DFT results

With r2SCAN+rVV10 with HSE06 band edges, we obtain for an Au interstitial ($\mathrm{Au_{i}}$) in 2H-MoS$_2$ in P6$_3$/mmc, #194 (Δμ$_i$ = 0 for all elements, relative to the elemental phases) (remark: a lower state may be missing; not checked against measurements) a formation energy with the Fermi level at midgap of 2.59 eV and a stable charge state q at midgap E$_F$ of 1 e.
With HSE, we obtain for Ni on Ge's site in alpha-GeSe in Pnma (with the pure elements as reservoirs) (remark: a hybrid suits this metal reservoir poorly; not checked against measurements) a formation energy with the Fermi level at midgap of -0.13 eV, a stable charge state q at midgap E$_F$ of -1 e, a defect formation energy ΔH$_D$,q (q = 0, E$_F$ = E$_V$) of -0.06 eV and a defect formation energy ΔH$_D$,q (q = -1, E$_F$ = E$_V$) of 0.55 eV.
Calculations on a Cl-for-O substitution ($\mathrm{Cl_{O}}$) in tetragonal ZrO$_2$ (Δμ$_i$ = 0 for all elements, relative to the elemental phases) with HSE (remark: not checked against measurements) yield a formation energy with the Fermi level at midgap of 3.68 eV, a stable charge state q at midgap E$_F$ of 1 e, a defect formation energy ΔH$_D$,q (q = +1, E$_F$ = E$_V$) of 0.81 eV and a defect formation energy ΔH$_D$,q (q = -1, E$_F$ = E$_V$) of 11.19 eV.
Calculations on a Bi-for-Ga substitution ($\mathrm{Bi_{Ga}}$) in monoclinic Ga$_2$O$_3$ (4i lattice site bonded to 6 O, mean bond length 2.00 Å, formation energies referenced to the elements in their standard phases) with r2SCAN with HSE06 band edges (remark: not checked against measurements) yield a formation energy with the Fermi level at midgap of 3.75 eV and a stable charge state q at midgap E$_F$ of 1 e.